Computed values

Compound & Symmetry & Theory & Remark & Result \\
\hline
LaNi$_3$ & R$\bar{3}$m, #166 & r2SCAN meta-GGA & - & largest atomic moment 0.19 μB; magnetisation 0.06 T; size of the spin polarisation at Fermi level 53 %; lead of parallel spins over the best other order 0.0 meV per magnetic atom \\
Gd$_2$Co$_2$I & P$\bar{6}$m2, #187 & r2SCAN meta-GGA & the magnetic order is undecided & largest atomic moment 7.24 μB; magnetisation 0.00 T; size of the spin polarisation at Fermi level 0.0 % \\
UAl2Si2 & Cmmm & r2SCAN meta-GGA & - & largest atomic moment 2.03 μB; magnetisation 0.00 T; size of the spin polarisation at Fermi level 0.0 %; lead of parallel spins over the best other order -61 meV per magnetic atom \\
Pa$_3$Sb$_4$ & I$\bar{4}$3d, #220 & DFT (PBE) & - & largest atomic moment 0.63 μB; magnetisation 0.14 T; size of the spin polarisation at Fermi level 56 %; lead of parallel spins over the best other order 5 meV per magnetic atom \\
ThV2Ge2C & P4/mmm & DFT (PBE) & - & largest atomic moment 0.28 μB; magnetisation 0.00 T; size of the spin polarisation at Fermi level 0.0 %; lead of parallel spins over the best other order -2 meV per magnetic atom \\
Th$_2$O$_2$Te & I4/mmm, #139 & r2SCAN meta-GGA & - & largest atomic moment 0.03 μB; magnetisation 0.04 T; size of the spin polarisation at Fermi level 61 %; lead of parallel spins over the best other order 7.3 meV per magnetic atom \\
La$_2$AlGe & I$\bar{4}$m2, #119 & DFT (PBE) & - & largest atomic moment 0.13 μB; magnetisation 0.03 T; size of the spin polarisation at Fermi level 17 %; lead of parallel spins over the best other order 11 meV per magnetic atom \\
Li$_3$CaMnN$_3$ & R$\bar{3}$, #148 & r2SCAN meta-GGA & - & largest atomic moment 1.62 μB; magnetisation 0.00 T; lead of parallel spins over the best other order -93 meV per magnetic atom \\
CeAlSi2 & P-3m1 & r2SCAN meta-GGA & the magnetic order is undecided & largest atomic moment 0.90 μB; magnetisation 0.14 T; size of the spin polarisation at Fermi level 26 %; lead of parallel spins over the best other order 0.0 meV per magnetic atom \\
ZrMnFeSi2 & I-4m2, no. 119 & r2SCAN meta-GGA & - & largest atomic moment 2.75 μB; magnetisation 0.78 T; size of the spin polarisation at Fermi level 29 %; lead of parallel spins over the best other order 57 meV per magnetic atom \\
TaCoAs & Pnma, #62 & r2SCAN meta-GGA & - & largest atomic moment 0.80 μB; magnetisation 0.22 T; size of the spin polarisation at Fermi level 6 %; lead of parallel spins over the best other order 15 meV per magnetic atom \\
LiNb$_3$O$_4$ & P$\bar{4}$m2, #115 & r2SCAN meta-GGA & the magnetic order is undecided & largest atomic moment 0.88 μB; magnetisation 0.00 T; size of the spin polarisation at Fermi level 0.0 %; lead of parallel spins over the best other order -180 meV per magnetic atom \\
YCo$_3$B$_2$ & P6/mmm, #191 & r2SCAN meta-GGA & - & largest atomic moment 0.62 μB; magnetisation 0.00 T; size of the spin polarisation at Fermi level 0.0 %; lead of parallel spins over the best other order -16 meV per magnetic atom \\
LaHCl & P4/nmm & r2SCAN meta-GGA & - & largest atomic moment 0.16 μB; magnetisation 0.00 T; size of the spin polarisation at Fermi level 0.0 %; lead of parallel spins over the best other order -5 meV per magnetic atom \\
MnBrCl & P3m1, #156 & HSE06+D3 & - & largest atomic moment 4.48 μB; magnetisation 0.00 T; lead of parallel spins over the best other order -5 meV per magnetic atom \\
Pr$_2$YPt$_2$ & C2/m, #12 & r2SCAN meta-GGA & 4f moments left out & largest atomic moment 0.09 μB; magnetisation 0.04 T; size of the spin polarisation at Fermi level 1 % \\